Crystal; Symmetry; Case; Method; Result
Hf1 S2; R-3m; -; LDA; "elastic constant C33 42.63 GPa; elastic constant C44 5.88 GPa; Poisson's ratio (Hill average) 0.262"
Sr4PdCuZn2; P-6m2; -; rVV10; "elastic constant C33 27.21 GPa; elastic constant C44 7.19 GPa; Poisson's ratio (Hill average) 0.322; longitudinal speed of sound in a polycrystal 2.982 km/s; transverse speed of sound in a polycrystal 1.527 km/s; elastic Debye temperature 158.6 K"
2H-NbS2; -; initial structure trigonal prismatic 2H; HSE06+D3(BJ); "elastic constant C33 77.36 GPa; elastic constant C44 10.07 GPa; energy relative to the P63/mmc structure 0.09 meV/atom; Poisson's ratio (Hill average) 0.297"
V2CS; P63/mmc; -; HSE06; "elastic constant C33 379.5 GPa; elastic constant C44 134.2 GPa; Poisson's ratio (Hill average) 0.326; longitudinal speed of sound in a polycrystal 7.763 km/s; transverse speed of sound in a polycrystal 3.947 km/s; elastic Debye temperature 589.6 K"